With r²SCAN, we obtain for HfNbSn (Cmce) a theoretical density of 10.36 g/cm³, an energy relative to competing phases of -3 meV/atom, a cohesive energy of the solid of 5.70 eV atom⁻¹ and a Fermi-level density of states of 0.43 per eV per atom.